DFT results

[HSEsol] KInTe2 (potassium indium telluride) (No. 140): theoretical band gap = 1.63 eV
[DFT (PBEsol)] SrCaSnPbO6 (I-4): theoretical band gap = 0.93 eV
[HSE06@PBE] monoclinic InGaO3(100) surface, 19.1 Å film (remark: doubtful: the step to a band edge, which was taken from another method's bands, may not hold here): theoretical band gap = 3.34 eV [observed: bulk InGaO3 (β-Ga2O3 type, C2/m): band gap = 3.3 eV (approximate)]
[HSE06@PBE] rhombohedral MoS2: theoretical band gap = 1.23 eV
[HSE03] NaMgAs (sodium magnesium arsenide) (No. 129), (001) slab, 21.6 Å film: theoretical band gap = 1.49 eV
[HSE06@PBE] K2ClBr(110) surface (No. 123), 9.8 Å film: theoretical band gap = 5.72 eV
[HSE06 hybrid DFT] CdHgTe2 (cadmium mercury telluride) (No. 160), (11-20) slab, 4.7 Å film: theoretical band gap = 2.25 eV
[HSE06@PBE] Cd5STe4 (Cm): theoretical band gap = 0.95 eV